{"formula": "Ba2InO", "sg": "Cmcm", "xc": "r²SCAN+rVV10", "Im ε_inter at ħω = 0.5 eV": 17, "Im ε_inter at ħω = 0.75 eV": 9.4, "Im ε_inter at ħω = 1 eV": 8.7, "Im ε_inter at ħω = 1.25 eV": 11, "Im ε_inter at ħω = 1.5 eV": 14, "Im ε_inter at ħω = 2 eV": 16}
{"formula": "Sr2Au3ZnSb4", "sg": "P-4m2", "xc": "r²SCAN+rVV10", "CIE 1976 lightness": 76, "CIELAB a*": -2, "CIE 1976 b* coordinate": 1, "C* (CIELAB color)": 2}